DFT results

compound; theory; remark; log10 of the high-pressure-limit rate constant in s⁻¹ at 200 °C; log10 of the high-pressure-limit rate constant in s⁻¹ at 300 °C; log10 of the high-pressure-limit rate constant in s⁻¹ at 400 °C
gas-phase reaction Ge(iPr)Cl3 → GeHCl3 + propene; transition-state theory on PBE0-D3(BJ); not checked against measurements; -25.9; -19.1; -14.2